Computed values

According to HSE06, Li3CrCl6 (space group R-3) has a computed least direct gap of 4.19 eV.